DFT results

Calculations on a C atom (in C6H5S; bonded to H and 2 C, and to Ru of the surface; C-C 1.41 to 1.44 Å, C-surface Ru 2.36 Å) of reacted PhSH (split into C6H5S (on O and Ru) and H (on Ru)) on Ru(0001), with a quarter layer of O in hcp hollows (2×2) (coverage 0.99 per nm²) with r2SCAN+rVV10 (remark: other products may be lower) yield a bonded C–H distance of 1.09 Å and a height relative to the topmost heavy atom of the surface before adsorption of 1.0 Å.